the aqueous cleavage of the Ta-O bond of TaO(OH)2-OTaO(OH)2 (a cluster model of Ta2O5) by NH2OH (by its O), 3 further explicit waters, etchant at 1 mol/L, a path on which the metal first binds the new group | ωB97M-V/SMD//B3LYP-D4 (remark: this method missed its lab check; the metal has fewer neighbors than in many solids, so may react far more easily than its film; the metal may hold too few waters; ωB97M-V's barriers on metals are below measured ones; forms with a further bridge, which can be much lower, were left out) | gas-phase electronic energy term in the Gibbs free energy barrier ΔG‡ at 25 °C 60.5 kJ/mol | contribution of implicit solvation to the free energy of activation at 25 °C 1.8 kJ/mol | ZPE correction to the activation free energy at 25 °C -0.1 kJ/mol | thermal enthalpy contribution to ΔG‡ at 25 °C -2.3 kJ/mol | entropy correction (-TΔS) to the Gibbs activation energy at 25 °C 3.2 kJ/mol
diffusion of the pair of substitutional P and a vacancy on Al sites along the coincidence interface of Al3Sc(111) with O-terminated α-quartz SiO2(0001), matched at 3:4 surface cells, rotated by 30°, SiO2 strained by 1.7% and 1.7% | r²SCAN (remark: this method missed its lab check; an idealized interface; a lower structure may exist) | energy change on moving the defect from bulk Al<sub>3</sub>Sc to the boundary (negative if energetically favourable) -3.05 eV
non-crystalline In–Ga–Zn oxide with [In]:[Ga]:[Zn] = 10:1:1, O atom (bonded to 4 In; 2.75 Å from the defect) at an O vacancy (charge 0; the missing O was bonded to 4 In; nearest metals In at 1.8 Å, In at 2.0 Å, In at 2.4 Å, In at 2.7 Å and In at 3.9 Å) | r²SCAN (remark: such values missed their lab check; a learned potential made the glass) | oxygen-17 quadrupolar coupling C_Q 3.71 MHz | quadrupolar asymmetry parameter η<sub>Q</sub> 0.50
InGaZnO<sub>4</sub> (amorphous, low density, 5.24 g/cm³), O atom (bonded to 1 Ga and 2 Zn; 3.21 Å from the defect) at interstitial H (charge +1; as a hydroxyl; nearest metals Ga at 2.4 Å, In at 2.6 Å, Zn at 2.7 Å, Ga at 2.9 Å and Zn at 3.4 Å) | HSE06 on r²SCAN geometries (remark: such values missed their lab check; a learned potential made the glass) | oxygen-17 quadrupolar coupling C_Q 4.85 MHz
Rh(hfac)(CO)<sub>2</sub>* → Rh(CF<sub>3</sub>C(O)CC(CF<sub>3</sub>)O)(CO)<sub>2</sub>* + H* on Rh(211) with 4.5 Si atoms nm⁻² preadsorbed, 1.78 nm² cell, hfac: hexafluoroacetylacetonate | harmonic transition-state theory on r²SCAN+rVV10//rev-vdW-DF2 (remark: the same calculation in rev-vdW-DF2 missed its lab check on clean surfaces' barriers; the slab's lower magnetic state isn't used; may be too fast, as any rise to the separated fragments isn't counted) | log10 of the forward rate constant in s⁻¹ at 200 °C 4.6 | log10 of the forward rate constant in s⁻¹ at 300 °C 6.1 | log10 of the forward rate constant in s⁻¹ at 400 °C 7.1 | log₁₀ of the surface reaction probability per collision from the gas phase at 300 °C 0.0
H<sub>2</sub> adsorbed on the (10-11) facet of Ni<sub>2</sub>Al<sub>3</sub> with Al as the terminating layer | detailed balance with unit sticking on optB88-vdW//rev-vdW-DF2 (remark: the same calculation in rev-vdW-DF2 missed its lab check on binding energies) | desorption rate constant at 200 °C, log10(k/s⁻¹) 11.3 | desorption rate constant at 300 °C, log10(k/s⁻¹) 11.3 | desorption rate constant at 400 °C, log10(k/s⁻¹) 11.2
amorphous In-Ga-Zn oxide (In:Ga:Zn = 1:3:6), In atom (bonded to 5 O; 2.68 Å from the defect) at two interstitial H from a split H2 (charge 0; as one H on metal and a hydroxyl; the metals nearest to either H are Zn at 1.7 Å, Zn at 1.8 Å, Ga at 2.3 Å, Zn at 2.5 Å and In at 2.7 Å) | HSE06 on r²SCAN geometries (remark: such values missed their lab check, which had only other elements; a learned potential made the glass) | ¹¹⁵In NQCC (C_Q) -206 MHz
aqueous reaction HF + H16GeSi9 (SMILES [SiH2]1[SiH]2[SiH2][SiH]3[SiH2][SiH]1[SiH2][GeH]([SiH2]2)[SiH2]3) → H17FGeSi9 (SMILES F[SiH2][SiH]1[SiH2][SiH]2[SiH2][GeH2][SiH2][SiH]([SiH2]1)[SiH2]2), undissociated molecules at 1 mol/L in pure water, no explicit solvent | ωB97M-V/C-PCM//B3LYP-D4 (remark: checked against only a few measurements) | reaction Gibbs energy Δ<sub>r</sub>G at 25 °C -43.5 kJ/mol
hydroxylated hexagonal La2O3(0001), with 10.0 OH per nm², C atom (in C8H20N2OTa; bonded to N and 3 C) of the adsorbed product of the step O-Ta(NtBu)(NEt2)2* + H2O → O-Ta(NtBu)(NEt2)(OH)* + HNEt2 (earlier: Ta(NtBu)(NEt2)3 binds at O-H and loses NEt2 as HNEt2), coverage 0.83 per nm² | HSE06 ΔSCF on r²SCAN+rVV10 geometries (remark: not checked against measurements; one of several forms of this termination; the surface is metastable, as it has a lower form; the product may have lower forms; a little less sure, as it converged slowly) | core-level C 1s binding-energy shift (relative to C bonded to N and 3 C in gaseous Ta(NtBu)(NEt2)3) -1.32 eV
tungsten semicarbide (space group P-31m), Ca replacing W (Ca<sub>W</sub>), rich limits set by the pure elements or spontaneous vacancies, ignoring other compounds | r²SCAN (remark: not checked against measurements) | dissolution energy of Ca from bulk Ca (W-rich) 1.02 eV | dissolution energy of Ca from bulk Ca (C-rich) 0.98 eV
freestanding (0001)-oriented α-Al<sub>2</sub>O<sub>3</sub> (corundum structure, R-3c) film 7 cation layers thick, indexed on a 4.8 × 4.8 × 13.0 Å cell, 2×2 cell, bare, doped with 1 La for Al per 78 Å² cell, dopants in the middle layers | r²SCAN+rVV10 (remark: not checked against measurements) | average effective coordination number (ECN) of lanthanum atoms 5.1 | mean lanthanum bond length ⟨d⟩ 2.223 Å | average atoms-in-molecules (AIM) charge on lanthanum 2.04 e | change in bond vectors far from the dopant atoms (mean) 0.02 Å
decomposition of IrCl(CO)<sub>3</sub>* to Ir(CO)<sub>3</sub>* + Cl* over Al/Ir-terminated IrAl(110) in the presence of coadsorbed C<sub>2</sub>H<sub>5</sub> (3.9 nm⁻²), 1.02 nm² cell | r²SCAN+rVV10//rev-vdW-DF2 (remark: the same calculation in rev-vdW-DF2 missed its lab check on clean surfaces' barriers; the saddle has no imaginary mode on a rigid slab; any barrier to entering the layer is left out) | transition-state energy referenced to the vapour-phase reactant -3.13 eV
Si2N2O (space group Cmc21), B on Si's site next to O on N's site, charge +1, spin 1/2, about C1 symmetry, nucleus: Si with 1 O at 1.60 Å and 3 N at 1.69 to 1.82 Å, 1.82 Å from the atom with the most spin | DD-PBE0 on HSE06 geometries | net unpaired spin inside the atomic Voronoi polyhedron -0.006 electrons
(101) surface of α-cristobalite SiO<sub>2</sub> with 4.9 Q³ silanols/nm², band of the symmetric Si-C stretch of CH3 bonded to Si (mixed with the symmetric Si-O stretch of O bonded to two Si; one mode per cell) at the reacting site before the step O-SiMe3* + WF6 → O-WF5* + SiMe3F (earlier: SiMe3(NMe2) binds at O-H and loses NMe2 as HNMe2), 1.6 nm² cell | GGA-PBEsol (remark: such values missed their lab check in r2SCAN+rVV10; less sure, as it couples to atoms that were held) | harmonic frequency 586 cm-1
Co occupying Si sites at the (211) twin boundary of C11b MoSi<sub>2</sub>, substituting for Si 3.4 Å from the boundary plane, one solute atom per 0.85 nm² | r²SCAN (remark: not checked against measurements) | segregation energy relative to a substitutional site in bulk MoSi<sub>2</sub> (negative = favorable segregation) -0.15 eV
oxygen interstitial defect in a-In-Ga-O, In/Ga = 3/1, at a site where it rests at charge 0 as a peroxide ion, with O bonded to Ga at 2.04 Å, In at 2.14 Å, and O bonded to In at 2.16 Å, In at 2.32 Å, In at 2.40 Å | HISS (remark: a learned potential made the glass; not checked against measurements, and a related check on crystals missed; a single hole may be bound too weakly; one site in one model; includes a lasting rearrangement of the glass) | (0/1-) thermodynamic transition level below the conduction band edge 0.24 eV